Simulation summary

Crystal  Symmetry  Functional  Lightness (L*)  CIELAB red-green coordinate a*  CIELAB b*  CIE 1976 a,b chroma
CaY<sub>2</sub>Sn<sub>2</sub> intermetallic  P4/mbm  r2SCAN  75  -2  1  3
YbOsO<sub>3</sub> (ytterbium osmium oxide)  Cmcm  r2SCAN  50  9  2  9
Zr3AuZn2  P4/mmm  r2SCAN  79  1  7  7
YAl<sub>2</sub>Si<sub>2</sub> (yttrium aluminum silicide)  P-3m1  r2SCAN  73  0.00  -2  2
ScCoPtSn  F-43m  r2SCAN  80  -4  12  13
CaMg<sub>4</sub>Ga intermetallic  Pmma  r2SCAN  89  1  -2  2
Dy4RhIn  F-43m  r2SCAN  76  -2  -6  7
YPd<sub>15</sub>In<sub>4</sub> intermetallic  P4/mmm  r2SCAN  84  1  7  7